r²SCAN+D3(BJ) predicts that Sn3TiS7Se (space group No. 6) has a ΔEf of -0.76 eV per atom.
PBEsol predicts that Co4Si3Ge (space group No. 8) has a ΔEf of -0.51 eV per atom.
HSE06 predicts that SrCaBi2O6 (space group R3) has a ΔEf of -1.82 eV per atom.
HSE06 gives In5Hf2Lu (space group No. 65) a ΔEf of -0.20 eV per atom.
r2SCAN gives Ca4Cu2SO5 (space group C2/m) a ΔEf of -2.22 eV per atom.
r2SCAN gives Cd6MgSeTe6 (space group No. 160) a ΔEf of -0.67 eV per atom.
MS-B86bl gives AgSn5 (space group Cmmm) (remark: doubtful: it includes the strain energy of another functional's geometry) a ΔEf of 0.05 eV per atom.
HSE06+D3(BJ) gives Pd4SeS7 (space group No. 156) (remark: doubtful: it includes the strain energy of another functional's geometry) a ΔEf of -0.31 eV per atom.